DFT results

crystal	system	theory	remark	result
amorphous form of InGaZnO4	O atom (of a hydroxyl; neighbours Ga at 1.84 Å (which has 4 O), In at 2.12 Å (5 O); H at 1.042 Å; 1.04 Å from the defect) at interstitial H (charge +1; as a hydroxyl; nearest metals Ga at 2.3 Å, In at 2.7 Å, In at 2.8 Å, Ga at 2.8 Å and In at 3.0 Å)	LAK ΔSCF on r²SCAN geometries	a learned potential made the glass; without the cell's charged background, about 0.2 eV higher per unit of positive charge	core-level O 1s binding-energy shift (relative to its element's mean in the defect-free film) 1.42 eV
InAs (F-43m) at a substitutional Sn doping level of 6.6×10²⁰ cm⁻³ (In-site dopant fraction x = 3.7%)	periodic dopant array, charge state q = 0, cell fixed to the undoped r2SCAN+rVV10 lattice, no SOC	TASK on r²SCAN geometries	the same calculation in HSE06 missed its lab check	theoretical change in the band gap (undoped host with as many electrons in jellium) -0.023 eV